| compound | symmetry | system | theory | remark | N(E) within ~0.4 eV of EF [states/eV per atom] |
|---|---|---|---|---|---|
| TaMoSSe3 | P3m1 | As substituting for S, 1 in 4 | GGA-PBE | - | 0.464 |
| hexagonal IrRhPt6 | #187 | neutral O interstitial, cell size N_atoms = 24 | r2SCAN meta-GGA | doubtful: the cells may differ in a second way, such as a distortion that only some of them made, so their differences needn't come from the stated change | 0.967 |
| rock-salt LaSe | Fm-3m | P substituting for Se, 1 in 16 | DFT-LDA | - | 0.564 |
| trigonal Zr3CN2 | #164 | - | GGA-PBE | - | 0.298 |
| hexagonal WN | #186 | - | r2SCAN+SOC | - | 0.625 |
| trigonal TaMoS3Se | #156 | - | vdW-DF-cx | doubtful | 0.344 |
| cubic Zr2CuSe4 | #227 | - | GGA-PBE | - | 0.379 |
| Si7C | Cm | neutral C-on-Si antisite (site 6 of 7), 32-atom cell | GGA-PBE | - | 0.174 |
| hexagonal CaPt5 | #191 | - | GGA-PBE | - | 0.662 |
| tetragonal Pt6ZnSn | #123 | - | GGA-PBEsol | - | 0.649 |
| trigonal Hf3TaNb2N6 | #156 | S replacing N (site 1 of 6), x_S = 16.7% | GGA-PBEsol | - | 0.332 |
| Si5C4Ge | Cm | neutral C vacancy (site 2 of 2), 30-atom cell | r2SCAN meta-GGA | - | 0.098 |